- non-crystalline SiO2 carrying 4.1 Si-CH3 terminations per nm² of surface, C atom (in a molecule with no bond to the surface; bonded to O and 2 C; one of 2 alike) of intact adsorbed hexafluoroacetylacetone (enol), coverage 0.69 × 10¹⁴ cm⁻²: HSE06 ΔSCF on r²SCAN+rVV10 geometries (remark: its lab check passed, but had no case like this; one small patch, and a learned potential made the glass; at best metastable, as a reacted form is lower) core-level C 1s binding energy (from the vacuum level of the adsorbate-free surface, calibrated to one measured line) 293.36 eV
- OH-terminated amorphous HfO2 (6.7 OH nm⁻²), C atom (in C5H9O2; bonded to 3 H and C; one of 3 alike) of reacted tBuCOOH (split into C5H9O2 (on Hf) and H (on O)), coverage 0.84 × 10¹⁴ cm⁻²: HSE06 ΔSCF on r²SCAN+rVV10 geometries (remark: its lab check passed, but had no case like this; one small patch, and a learned potential made the glass; other products may be lower) core-level C 1s binding energy (from the vacuum level of the adsorbate-free surface, calibrated to one measured line) 289.98 eV
- Si(100)-(2×1) with one OH and one H coadsorbed on each dimer in a non-alternating arrangement along the row, C atom (in C5H2F6O2; bonded to 2 C and O) of reacted hexafluoroacetylacetone (enol) (inserted into a surface Si-Si bond), coverage 0.85 × 10¹⁴ cm⁻²: HSE06 ΔSCF on r²SCAN+rVV10 geometries (remark: its lab check passed, but had no case like this; other products may be lower; less sure, as electrons probably drifted into a level that the hole pulls down) core-level C 1s binding energy (from the vacuum level of the adsorbate-free surface, calibrated to one measured line) 291.42 eV
- clean wurtzite ZnO(10-10), C atom (in C6H18HfN3; bonded to 3 H and N; one of 6 alike) of the adsorbed product of the step Hf(NMe2)4 → Hf(NMe2)3* + NMe2*, coverage 0.75 × 10¹⁴ cm⁻²: HSE06 ΔSCF on r²SCAN+rVV10 geometries (remark: its lab check passed, but had no case like this; the product may have lower forms) core-level C 1s binding energy (from the vacuum level of the adsorbate-free surface, calibrated to one measured line) 290.81 eV
- uncovered (110) face of molybdenum, C atom (bonded to 3 C and Ru; one of 2 alike) of intact adsorbed Ru(EtCp)2, coverage 0.89 × 10¹⁴ cm⁻²: PBEsol ΔSCF on r²SCAN+rVV10 geometries (remark: its lab check passed, but had no case like this; partly dissociated, with a bond stretched by over 18%) core-level C 1s binding energy (from the Fermi level, calibrated to one measured line) 284.58 eV
- bare Rh(111), C atom (bonded to H and C, and to 2 Rh of the surface; one of 2 alike) of intact adsorbed C2H2, coverage 1.01 per nm²: r²SCAN ΔSCF on r²SCAN+rVV10 geometries core-level C 1s binding energy (from the Fermi level, calibrated to one measured line) 283.46 eV
- gaseous (allyl)(cyclopentadienyl)palladium (PdCp(allyl)), C atom (bonded to 2 H, C and Pd; one of 2 alike), one molecule in free space: RPBE ΔSCF on r²SCAN+rVV10 geometries (remark: its lab check passed, but lacked some of these elements) core-level C 1s binding energy (from the vacuum level, calibrated to one measured line) 289.89 eV, core-level C 1s binding-energy shift (relative to C bonded to 4 H in gaseous CH4) -0.95 eV
- Ir(111)-(2×2) with 0.25 ML of O in fcc sites, C atom (bonded to 3 H and N; C-N 1.36 Å; one of 2 alike) of intact adsorbed HfCp(NMe2)3, coverage 0.98 × 10¹⁴ cm⁻²: RPBE ΔSCF on r²SCAN+rVV10 geometries (remark: its lab check passed, but had no case like this) core-level C 1s binding energy (from the Fermi level, calibrated to one measured line) 284.69 eV
- TiN(111) with a mixed O/OH termination (O:OH = 2:1) filling all sites of the next N layer, C atom (in C4H8O; bonded to 3 H and C) of reacted butanal (turned into C4H9O2 (with OH from the slab, on Ti)), coverage 1.08 × 10¹⁴ cm⁻²: r²SCAN ΔSCF on r²SCAN+rVV10 geometries (remark: its lab check passed, but had no case like this; an idealized termination; other products may be lower; the hole is probably overscreened in this small cell) core-level C 1s binding energy (from the Fermi level, calibrated to one measured line) 285.62 eV
- hydroxylated α-Al2O3(0001), with 15.3 bridging OH per nm², C atom (in C8H10O2Ru; bonded to O and Ru; one of 2 alike) of the adsorbed product of the step Ru(dmbd)(CO)3 → Ru(dmbd)(CO)2* + CO (dmbd = 2,3-dimethylbutadiene), coverage 0.73 per nm²: PBEsol ΔSCF on r²SCAN+rVV10 geometries (remark: its lab check passed, but had no case like this; the product may have lower forms) core-level C 1s binding energy (from the vacuum level of the adsorbate-free surface, calibrated to one measured line) 291.43 eV
- bare RuAl (110) substrate, C atom (bonded to H and 2 C, and to Ru of the surface; one of 2 alike) of intact adsorbed Pt(MeCp)Me3, coverage 1.00 × 10¹⁴ cm⁻²: RPBE ΔSCF on r²SCAN+rVV10 geometries (remark: its lab check passed, but had no case like this; partly dissociated, with a bond stretched by over 18%; at best metastable, as a reacted form is lower) core-level C 1s binding energy (from the Fermi level, calibrated to one measured line) 283.82 eV
- β-Si3N4 (0001) with surface densities of 6.0 nm⁻² for NH2 and 6.0 nm⁻² for NH, C atom (in C9H17HfN2; bonded to H, 2 C and Hf; one of 5 alike) of the adsorbed product of the step N-H* + HfCp(NMe2)3 → N-Hf(C5H5)(NMe2)2* + HNMe2, coverage 0.67 × 10¹⁴ cm⁻²: PBEsol ΔSCF on r²SCAN+rVV10 geometries (remark: its lab check passed, but had no case like this; the product may have lower forms) core-level C 1s binding energy (from the vacuum level of the adsorbate-free surface, calibrated to one measured line) 289.03 eV
- clean monoclinic ZrO2(-111) surface, C atom (bonded to 2 H and 2 C; one of 2 alike) of intact adsorbed Ru(EtCp)2, coverage 0.75 × 10¹⁴ cm⁻²: r²SCAN ΔSCF on r²SCAN+rVV10 geometries (remark: its lab check passed, but had no case like this) core-level C 1s binding energy (from the vacuum level of the adsorbate-free surface, calibrated to one measured line) 290.48 eV
- bare CoSi2(111), ending in a Si-Co-Si trilayer, C atom (bonded to 3 H and O) of intact adsorbed SiMe3(OMe), coverage 0.91 per nm²: RPBE ΔSCF on r²SCAN+rVV10 geometries (remark: its lab check passed, but had no case like this) core-level C 1s binding energy (from the Fermi level, calibrated to one measured line) 286.31 eV
- 0.25 ML O(hcp)/Ru(0001)-(2×2), C atom (bonded to 3 H and N; C-N 1.45 Å; one of 2 alike) of intact adsorbed SiMe2(NMe2)2, coverage 0.99 × 10¹⁴ cm⁻²: r²SCAN ΔSCF on r²SCAN+rVV10 geometries (remark: its lab check passed, but had no case like this; the hole is probably overscreened in this small cell) core-level C 1s binding energy (from the Fermi level, calibrated to one measured line) 285.63 eV
- gaseous pentaethoxotantalum (Ta(OEt)5), C atom (bonded to 2 H, O and C; one of 5 alike), one molecule in free space: HSE06 ΔSCF on r²SCAN+rVV10 geometries (remark: its lab check passed, but lacked some of these elements) core-level C 1s binding energy (from the vacuum level, calibrated to one measured line) 291.72 eV, core-level C 1s binding-energy shift (relative to C bonded to 4 H in gaseous CH4) 0.88 eV